First-principles data

Ge2STe, two-dimensional crystal / DFT (PBEsol) (remark: doubtful) / ionization energy 4.28 eV
silver(I) chloride in R3m, (11-20) surface plane, 4.2 Å thick film / DFT (r2SCAN) / surface energy 0.15 J/m²
Zr4GaC2 in Cmcm, Ta substituting for Zr (4-fold site), 1 in 24 / hybrid DFT (HSE06) / substitution energy 0.93 eV
Hf2TeSeH2I2 in Pm / MACE-MPA-0+D3(BJ) (machine-learned potential) / energy of mixing from HfTeHI and HfSeHI in the R3m structure 4.529 meV/atom
Sc2AgGa2 in P4/mbm / hybrid DFT (HSE06) / density of states within about 0.2 eV of the Fermi level 0.483 states/eV per atom
Pt5Al in C2/m / HISS / density of states within about 0.2 eV of the Fermi level 0.537 states/eV per atom
FePt2 in I4/mmm / PBEsol+DMFT / largest lasting moment of a d shell in the paramagnet 2.594 μB / largest instantaneous moment of a d shell 2.824 μB
Nb5GaSb2 in C2/c / DFT (r2SCAN) / lattice constant a 11.80 Å / lattice constant b 10.58 Å / lattice constant c 5.220 Å
CeCo2Ge2 in I4/mmm, (100) surface plane, 8.0 Å thick film / DFT (PBEsol) (remark: doubtful) / density of states within about 0.2 eV of the Fermi level 1.529 states/eV per atom / spin polarisation near the Fermi level 36.88 %
Ti2Ag in I4/mmm, Re substituting for Ti, 1 in 18 / DFT (PBEsol) / density of states within about 0.4 eV of the Fermi level 0.903 states/eV per atom
Ti3Ta2C4 in C2/m / r2SCAN+SOC / calculated band gap 0.00 eV
Ca2AlO4 in I4/mmm, neutral vacancy on the O sublattice (VO) (next to 2 Al), supercell of 35 atoms / hybrid DFT (HSE06) / density of states within about 0.4 eV of the Fermi level 0.426 states/eV per atom
copper metasilicate in Pmma, O-site C (CO) (2-fold site), sublattice concentration 1/24 / TM (remark: not the ground state; doubtful: the moment doesn't fit the electron count, so bands are partly filled on this k-mesh) / calculated gap between filled and empty levels 0.000 eV
LaY2Lu3O9 in Cm / DD-PBE0+SOC / calculated widest gap near the Fermi level 5.888 eV / calculated gap between filled and empty levels 5.888 eV
NbRu2RhAl2 in P4mm / BEEF-vdW / density of states within about 0.4 eV of the Fermi level 0.535 states/eV per atom
zinc(II) oxide in F-43m, O-site Te (TeO), sublattice concentration 1/16 / DFT (r2SCAN) / lattice constant a 4.639 Å / mean distance from the doped site to its 4 nearest neighbours 2.486 Å / change in volume per atom 5.775 %